DFT results

We ran r2SCAN meta-GGA on tetragonal AgAs2In3Te2 (P-4m2) (remark: without scattering by electrons) and found that its lattice thermal conductivity along the a axis at 300 K from the Boltzmann transport equation with r2SCAN is 3.13 W/mK, its r2SCAN lattice thermal conductivity κ_L in the b direction at 300 K from the phonon Boltzmann equation is 3.13 W/mK, its c-axis lattice thermal conductivity at 300 K from the Boltzmann transport equation with r2SCAN is 1.69 W/mK, its Tr(κ_L)/3 of the isotopically pure material at 300 K (BTE, r2SCAN functional) is 2.66 W/mK and its κ_L along the highest-κ direction at 300 K (r2SCAN, BTE) is 3.13 W/mK. We ran HSE06 hybrid DFT on Gd3AlO6 (Cmc21) and found that its computed direct band gap is 5.93 eV. We ran HSE06 hybrid DFT on NiSi3P4 (I-42m) and found that its computed bandgap is 0.91 eV. When double perovskite BiLuO6Sr2 is calculated with r2SCAN+rVV10, the I_IR of the most intense line is 1036 km/mol per formula unit, the volume-normalized sum of all IR mode intensities is 52.83 km/mol per Å³, the fraction of the total IR intensity in the strongest line is 14 % and the highest Γ-point phonon frequency without LO–TO splitting is 676 cm⁻¹. We ran HSE06 hybrid DFT on LaBiV2O8 (I-4m2) and found that its average volume per atom is 14.7 Å³ per atom. When trigonal Ca2O3Sr (P-3m1) is calculated with r2SCAN0, the computed direct band gap is 6.40 eV, the theoretical density is 4.06 g cm⁻³ and the decomposition energy ΔE_d (compound minus competing phases) is 25 meV atom⁻¹. We ran Boltzmann equation in the hybrid HSE06 on MgGe(PO4)2 (C2/m) and found that its HSE06 coherence fraction κ_C/(κ_P + κ_C) at 300 K is 6.43 %, its ratio of κ_L along the most conductive direction to that along the least conductive at 300 K (Boltzmann transport, HSE06) is 2.95, its LTC in the most thermally resistive direction at 300 K from the phonon Boltzmann equation at the HSE06 level is 3.10 W/mK, its mean relative phonon linewidth at 300 K (HSE06) is 2.4 % and its direction-averaged lattice thermal conductivity κ_lat at 300 K from the HSE06 phonon BTE is 6.72 W/mK. When ScTa3O9 (P21/m) is calculated with r2SCAN meta-GGA, the average volume per atom is 11.7 Å³ per atom.